First-principles data

## PtMnO3 in R-3
PBE+U results
largest spin moment on one atom: 4.570 μB